Calculated properties

Crystal & Symmetry & Case & Method & ML force field W$_{adh}$ for the interface with Ag(111) (MLFF-optimised structure, not re-optimised by DFT) [J/m2] & Wetting ratio with Ag(111) from a machine-learned potential (structure relaxed with that potential, not with DFT) & Interface energy with Ag(111) from a machine-learned potential (structure relaxed with that potential, not DFT) [J/m2] \\
\hline
TiW$_{4}$C$_{5}$ & P6$_{3}$/mmc & partner: Ag(111), face: (1 1 0) & a learned potential, on a structure that it relaxed and DFT didn't & 2.63 & 1.07 & 3.09 \\